Calculated properties

Within r2SCAN+rVV10, La2BiSe [R-3m] is found to have an abs. cross section per particle volume (small sphere in water, 400–700 nm) of 12 μm²/μm³ and an abs. cross section per particle volume (small sphere in water, 700–1350 nm) of 12 μm²/μm³.
Zr2NbBi [P4/mmm] was studied in DFT-r2SCAN, where its abs. cross section per particle volume (small sphere in water, 400–700 nm) equals 11 μm²/μm³ and its abs. cross section per particle volume (small sphere in water, 700–1350 nm) equals 4.2 μm²/μm³.
Within DFT-r2SCAN, La12MgAl3 [P4/mmm] is found to have an abs. cross section per particle volume (small sphere in water, 400–700 nm) of 15 μm²/μm³ and an abs. cross section per particle volume (small sphere in water, 700–1350 nm) of 3.6 μm²/μm³.
Within DFT-r2SCAN, CuZrSnS4 [Imma] is found to have an abs. cross section per particle volume (small sphere in water, 400–700 nm) of 14 μm²/μm³ and an abs. cross section per particle volume (small sphere in water, 700–1350 nm) of 4.5 μm²/μm³.
Within r2SCAN+rVV10, La4SiBiSe2 [P2/m] is found to have an abs. cross section per particle volume (small sphere in water, 400–700 nm) of 13 μm²/μm³ and an abs. cross section per particle volume (small sphere in water, 700–1350 nm) of 6.4 μm²/μm³.
CaRhPt2B [P4/mmm] was studied in DFT-r2SCAN, where its abs. cross section per particle volume (small sphere in water, 400–700 nm) equals 15 μm²/μm³ and its abs. cross section per particle volume (small sphere in water, 700–1350 nm) equals 3.1 μm²/μm³.
Within DFT-r2SCAN, Mg3Rh2Pd [Cmmm] is found to have an abs. cross section per particle volume (small sphere in water, 400–700 nm) of 22 μm²/μm³ and an abs. cross section per particle volume (small sphere in water, 700–1350 nm) of 6.3 μm²/μm³.
NbRu6Ga5 [Cmmm] was studied in DFT-r2SCAN, where its abs. cross section per particle volume (small sphere in water, 400–700 nm) equals 9.0 μm²/μm³ and its abs. cross section per particle volume (small sphere in water, 700–1350 nm) equals 8.5 μm²/μm³.
ScZrC [P21/c] was studied in DFT-r2SCAN, where its abs. cross section per particle volume (small sphere in water, 400–700 nm) equals 20 μm²/μm³ and its abs. cross section per particle volume (small sphere in water, 700–1350 nm) equals 7.9 μm²/μm³.
Ti2NbIr [Fm-3m] was studied in DFT-r2SCAN, where its abs. cross section per particle volume (small sphere in water, 400–700 nm) equals 11 μm²/μm³ and its abs. cross section per particle volume (small sphere in water, 700–1350 nm) equals 4.7 μm²/μm³.
MgAl [P4/mmm] was studied in DFT-r2SCAN, where its abs. cross section per particle volume (small sphere in water, 400–700 nm) equals 4.6 μm²/μm³ and its abs. cross section per particle volume (small sphere in water, 700–1350 nm) equals 2.8 μm²/μm³.
Ba3AlGe3 [Imm2] was studied in DFT-r2SCAN, where its abs. cross section per particle volume (small sphere in water, 400–700 nm) equals 12 μm²/μm³ and its abs. cross section per particle volume (small sphere in water, 700–1350 nm) equals 7.3 μm²/μm³.